First-principles data

Task: estimate the r2SCAN result for Mg3O5Zn2 (space group #139).
Answer: theoretical density 4.97 g/cm³, ΔE vs. competing phases 38 meV atom⁻¹ and energy of cohesion 4.63 eV/atom

Q: What does r2SCANh give for Ag2O48Sr16Ti11Zr3 (space group #1)?
A: The calculated SOC-corrected band gap is 1.19 eV and the ΔE vs. competing phases is 52 meV atom⁻¹.

Task: estimate the HSE06 result for AlBa2NaO4 (space group #36).
Answer: calculated E_gap 4.41 eV

Task: estimate the HSE06 result for BaHf2SnSe2S4 (space group Pmn21).
Answer: calculated min. direct gap 1.50 eV

Q: What does r2SCAN+rVV10 give for MgP4Si2Zn (space group #82)?
A: The magnetization M is 0.00 μB/atom.

Q: What does r2SCAN give for NaAg3O4 (space group Pmmm)?
A: The V/N is 13.3 Å³/atom.

Q: What does r2SCAN give for N4ScTi4 (space group #12)?
A: The V/N is 10.9 Å³/atom.

Task: estimate the HSE06 result for Fe8SnSe18 (space group P-1).
Answer: calculated E_gap 0.67 eV

Q: What does r2SCAN give for the (221) surface of Nb4CoGa (space group P4/mcc) (no spin)?
A: The electron work function is 4.11 eV.

Q: What does HSE06 give for MoN3Sm (space group #161)?
A: The E_f is -0.85 eV/atom.

Q: What does r2SCAN give for InO3Sc (space group #161)?
A: The E_f is -2.81 eV/atom.

Task: estimate the r2SCAN result for the (100) facet of CaGa2Pd2 (space group #70).
Answer: electron work function 3.70 eV

Q: What does r2SCAN give for the (11-20) facet of BeTe (space group #186)?
A: The ionization energy is 5.62 eV.

Q: What does r2SCAN+rVV10 give for Mo4N3 (space group #44)?
A: The magnetization M is 0.00 μB/atom.

Task: estimate the a learned potential, on a structure that the potential relaxed and DFT didn't result for C8Ge2Hf9 (space group #166).
Answer: MLIP-relaxed volume (no DFT relaxation) 13.55 Å³/atom, MLIP formation energy (MLIP-relaxed structure, no DFT relaxation) -0.970 eV/atom and MLIP energy above competing phases (MLIP-relaxed structure, no DFT relaxation) 55 meV atom⁻¹

Task: estimate the r2SCAN result for NbGeAs (space group P4/nmm).
Answer: theoretical density 7.82 g/cm³, ΔE vs. competing phases 22 meV atom⁻¹, energy of cohesion 4.90 eV/atom and D(E_F) 0.31 per eV per atom

Q: What does r2SCAN+rVV10 give for Pt3Ag2Au4 (space group Cm)?
A: The theoretical density is 17.89 g/cm³, the ΔE vs. competing phases is 74 meV atom⁻¹, the energy of cohesion is 4.41 eV/atom and the D(E_F) is 0.33 per eV per atom.

Task: estimate the the study of a defect (r2SCAN, against HSE06's band edges) result for an interstitial hydrogen atom (H_i) in GeHgLi2O4 (space group #31).
Answer: defect formation enthalpy at mid-gap E_F under the growth conditions most favourable to the defect 0.12 eV

Task: estimate the r2SCAN result for Ge2Sc (space group #63).
Answer: theoretical density 5.72 g/cm³, energy of cohesion 4.50 eV/atom and D(E_F) 0.37 per eV per atom

Q: What does r2SCAN give for GaIrSr2 (space group #38)?
A: The E_f is -0.45 eV/atom.

Q: What does r2SCAN+rVV10 give for a neutral tellurium vacancy (V_Te) in AgAlMg2Te4 (space group #121)?
A: The vacancy-induced Δμ_tot is 0.00 μ_B.

Task: estimate the r2SCAN result for Ir3Nb3Os2 (space group #86).
Answer: theoretical density 16.67 g/cm³, energy of cohesion 7.49 eV/atom and D(E_F) 0.73 per eV per atom

Q: What does r2SCAN give for the (321) facet of Ba4Be4Ge19 (space group #217) (remark: may be polar)?
A: The specific surface energy is 1.01 J m-2.

Task: estimate the r2SCAN+rVV10 result for a neutral bromine vacancy (V_Br) in AgAsBr5Ca2Y (space group #166).
Answer: vacancy-induced Δμ_tot 1 μ_B